CoRh9Ir2 (P4/mmm) | r2SCAN+SOC | magnetocrystalline anisotropy constant: 0.98 MJ/m³ | MAE: 1.0 meV per magnetic atom
K3Sm2HoTe6 (C2/m) | HSE06 (remark: 4f levels left out) | calculated VBM–CBM gap: 1.88 eV